crystal; system; theory; remark; result
lone In adatom on otherwise adsorbate-free α-Al2O3(0001); before reaction with the surface; HSE06+D3(BJ)//r²SCAN+rVV10; the same calculation in r2SCAN+rVV10 missed its lab check; binding energy against the free atom (positive if bound) 1.74 eV
4H-carborundum; nitrogen interstitial neighboring the oxygen interstitial, 4H polytype, charge +2, spin 1/2, about Cs symmetry, nucleus: Si with 1 N at 1.68 Å, 1 O at 1.74 Å and 2 C at 1.77 Å, 1.68 Å from the atom with the most spin; DFT-HSE06; -; "net spin on the atom (in its Voronoi cell) 0.001 electrons; net s spin on the atom (in its PAW sphere) -0.002 electrons; net p spin on the atom (in its PAW sphere) -0.006 electrons; net d spin on the atom (in its PAW sphere) 0.007 electrons"